Computed values

Compound; Space group; Case; Method; Remark; Result
tetragonal magnesium iridium gallium boride (Mg2Ir5GaB2); P4/mbm; Al-for-Ga substitution, 1/4 substitution; r2SCAN+rVV10; doubtful; N(E) within ~0.4 eV of E_F 0.267 states/eV per atom
rhombohedral KNbO3; R3m; Ca substituting for Nb, 1 in 7; PBEsol; doubtful: the cell isn't fully relaxed; "total spin moment per cell 1.032 μ_B; maximum atom-resolved spin moment 0.122 μ_B"
geikielite (MgTiO3); R-3; Ir-for-Ti substitution, 1/8 substitution; MVS; -; "total spin moment per cell 1 μ_B; maximum atom-resolved spin moment 0.692 μ_B"
monoclinic ordered Zr0.6Ti0.4N; C2/m; W-for-Zr substitution (site 1 of 2), 1/15 substitution; r2SCAN+SOC; -; N(E) within ~0.4 eV of E_F 0.377 states/eV per atom
monoclinic In5GaPSb5; Cm; -; MS1; -; theoretical energy of the lowest unoccupied state relative to the highest occupied state 0.000 eV
MnRhCoGe; F-43m; -; PET-OMat-S (machine-learned potential); -; "Voigt–Reuss–Hill shear modulus 65.47 GPa; aggregate Young's modulus Y (VRH) 175.2 GPa; elastic stiffness c11 231.1 GPa; elastic stiffness c12 154.6 GPa; elastic stiffness c44 93.90 GPa; Poisson's ratio (Voigt–Reuss–Hill average) 0.338"
4H-Ag; P63/mmc; Lu on a lattice site (site 2 of 2), 1/36 substitution; r2SCAN; doubtful; N(E) within ~0.4 eV of E_F 0.260 states/eV per atom
monoclinic Y-Pt-Ni compound Y3Pt2Ni; P21/m; (001) slab, 10.5 Å thin film; HSE06; -; theoretical band gap E_g 0.00 eV
Ru3PtGa4; R-3m; -; GAM; -; N(E) within ~0.2 eV of E_F 0.315 states/eV per atom
rhombohedral titanium tin sulfide (TiSn2S6); R-3; -; LDA; doubtful: it relaxed to a cell whose proportions differ from the given one's by over 8%; cell volume per atom 20.5 Å^3/atom
hexagonal Zr-Rh-Co-Ga compound Zr3RhCo2Ga3; P-62m; (10-10) slab, 6.0 Å thin film; HSE06; doubtful: it includes the strain energy of another functional's geometry; surface energy 2.32 J/m^2
trigonal Ru-Co-Ni compound Ru3Co2Ni; P3m1; (11-20) slab, 7.9 Å thin film; PBEsol; -; surface energy 3.13 J/m^2
HfRu2Si2; I4/mmm; -; r2SCAN+SOC; -; N(E) within ~0.4 eV of E_F 0.357 states/eV per atom
rhombohedral Co-Zn-Sn compound Co2ZnSn4; R-3m; (10-11) slab, 3.6 Å thin film; optPBE-vdW; doubtful: it includes the strain energy of another functional's geometry; surface energy 0.84 J/m^2
tetragonal lanthanum copper gold germanide (LaCuAuGe2); I-4m2; (100) slab, 4.3 Å thin film; PBEsol; -; E_vac − E_F 4.12 eV
monoclinic niobium vanadium boride (NbVB2); Pm; -; PBEsol+DMFT; -; "largest long-lived d-shell local moment in the paramagnetic state 0.074 μ_B; maximum equal-time d-shell moment 1.765 μ_B; QP mass enhancement 1.150"
TiMnRhGe; -; (110) film, about 13 Å thick, with Pb for the outermost Ge; HSE06; doubtful: this k-mesh is coarse for a metal; E_vac − E_F 4.28 eV
BaZn2Al; R-3m; -; PBEsol; -; cell volume per atom 24.2 Å^3/atom
monoclinic titanium palladium antimonide (Ti10PdSb5); C2; neutral antisite Ti on the Sb sublattice (next to 10 Ti), 32-atom cell, chemical potentials of the pure elements; PET-MAD-S 1.6 (machine-learned potential); -; E_f 2.29 eV
SnSb3; Pmm2; neutral Sn vacancy, 32-atom cell; PBEsol; doubtful: it relaxed to a cell whose proportions differ from the given one's by over 8%; N(E) within ~0.4 eV of E_F 0.492 states/eV per atom
V-Pd compound VPd; -; (001)-oriented slab, ca. 12 Å thick, outermost palladium exchanged for cobalt; PBEsol; -; E_vac − E_F 4.68 eV
Ti-Co compound TiCo; -; (001)-oriented slab, ca. 8 Å thick, outermost cobalt exchanged for iridium; vdW-DF-cx; -; N(E) within ~0.2 eV of E_F 0.699 states/eV per atom
rhombohedral Ga3Al2N2As3; R3m; (11-20) slab, 7.3 Å thin film; HSE03; -; conduction band minimum below the vacuum level 3.71 eV
tetragonal Mn-Fe-Ni compound MnFe2Ni3; P4/nmm; -; SevenNet-0 (machine-learned potential); -; cell volume per atom 11.4 Å^3/atom
Ba2AgZn3Sb4; P-4m2; -; HSE06; -; formation energy from the elements -0.57 eV atom⁻¹
tetragonal Nb-W compound Nb2W; I4/mmm; (001) slab, 14.6 Å thin film; HSE06; -; theoretical band gap E_g 0.00 eV
tetragonal copper gallium telluride (CuGa2Te4); P-42m; neutral Te monovacancy, 28-atom cell, chemical potentials of the pure elements; LDA; doubtful: it includes the strain energy of another functional's geometry; E_f 1.63 eV
Sr2Hf3S8; C2/m; Se substituting for S (site 2 of 3), 1 in 16; LAK; doubtful: it includes the strain energy of another functional's geometry; substitution energy 0.59 eV
GeSiO4; P-421m; neutral O vacancy (next to 2 Ge and 1 Si), 24-atom cell, from the pure elements; PBEsol; -; E_f 4.77 eV
orthorhombic calcium magnesium sulfide (CaMgS2); Pmmn; -; r2SCAN; -; cell volume per atom 21.5 Å^3/atom
monoclinic scandium indium aluminum nitride (Sc4In2AlN7); C2/m; -; r2SCAN; -; "a 13.87 Å; lattice constant b 3.169 Å; lattice parameter c 7.769 Å"
tetragonal Sr2Zr2Sb2OF2; I4/mmm; (100) slab, 8.6 Å thin film; HSE06; doubtful: it includes the strain energy of another functional's geometry; surface energy 0.97 J/m^2